Calculated properties

With DFT-r2SCAN, we obtain for trigonal ScGeAsO₆ [#149] a bulk modulus of 199 GPa.

With DFT-r2SCAN, we obtain for La2Bi2O7 [Fd-3m] (remark: the magnetic order is undecided) a maximum local magnetic moment of 0.05 μB, a spontaneous magnetization of 0.03 T and a magnitude of the spin polarisation of the Fermi-level density of states of 33 %.